Calculated properties

| crystal | case | functional | remark | net areal density of Ir atoms added per cycle at 100 °C [atoms/nm²] | net areal density of Ir atoms added per cycle at 200 °C [atoms/nm²] | net areal density of Ir atoms added per cycle at 300 °C [atoms/nm²] | net areal density of Ir atoms added per cycle at 400 °C [atoms/nm²] |
|---|---|---|---|---|---|---|---|
| thermal ALD of Ir on Ir(100) from Ir(acac)(CO)2, then O2, then H2 | doses: 10 Pa for 2 s then 100 Pa for 10 s then 100 Pa for 10 s, with 5 s purges, acac: acetylacetonate | a mean-field microkinetic model on RPBE//rev-vdW-DF2 (worse than guessing on published processes) | this model missed its lab check; the model has no sink for the precursor's carbon, so any that stays limits growth; etching; that may be false, as this functional puts deposition too far uphill; etching may be this functional's error | -20000 | -1.2e+07 | -8.8e+06 | -6.5e+06 |